We ran r2SCAN on Pt3Ag3In8Al4 (P4/mmm) and found that its ΔHf is -0.4 eV/atom.

We ran r2SCAN+rVV10 on K4CuF5 (R-3m) and found that its ΔHf is -2.6 eV/atom.

When Na3Cu2Ni3O10 (C2/m) is calculated with r2SCAN+U, the ΔHf is -1.1 eV/atom.

When MnFeH2 (P4/mmm) is calculated with r2SCAN, the ΔHf is 0.0 eV/atom.

We ran r2SCAN on GdCu6O8Cl (Fm-3m) and found that its ΔHf is -1.2 eV/atom.

When KSrSb (P6_3/mmc) is calculated with PBE, the ΔHf is -0.8 eV/atom.

When K5NiGe2O8 (P-1) is calculated with r2SCAN+U, the ΔHf is -1.8 eV/atom.

We ran r2SCAN+rVV10 on Y3BiO4Br4 (P4mm) and found that its ΔHf is -2.8 eV/atom.

We ran r2SCAN+rVV10 on KAu2Sb (P4/nmm) and found that its ΔHf is -0.3 eV/atom.

When La2IrSi (Pmc2_1) is calculated with r2SCAN, the ΔHf is -0.8 eV/atom.

We ran PBE on CsMnF4 (R-3) and found that its ΔHf is -2.6 eV/atom.

We ran r2SCAN on NaCaAsO4 (Pnma) and found that its ΔHf is -2.3 eV/atom.